Simulation summary

[DFT (r2SCAN)] GaV3Ta2 (space group R-3m, #166): states at the Fermi level per eV per atom of its element (Ta 5d) = 0.75, states at the Fermi level per eV per atom of its element (V 3d) = 1.24, states at the Fermi level per eV per atom of its element (Ga 4s) = 0.023, states at the Fermi level per eV per atom of its element (Ga 4p) = 0.13
[DFT (r2SCAN)] In4La (space group Imma, #74): states at the Fermi level per eV per atom of its element (La 5d) = 0.47, states at the Fermi level per eV per atom of its element (La 4f) = 0.17, states at the Fermi level per eV per atom of its element (In 5s) = 0.098, states at the Fermi level per eV per atom of its element (In 5p) = 0.27
[DFT (r2SCAN)] Mg5Rh4Zn (space group P4/mmm): states at the Fermi level per eV per atom of its element (Rh 4d) = 0.53, states at the Fermi level per eV per atom of its element (Zn 3d) = 0.004
[DFT (r2SCAN)] AuCu2Pt (space group P4/mmm, #123): states at the Fermi level per eV per atom of its element (Pt 5d) = 0.39, states at the Fermi level per eV per atom of its element (Cu 3d) = 0.15, states at the Fermi level per eV per atom of its element (Au 5d) = 0.054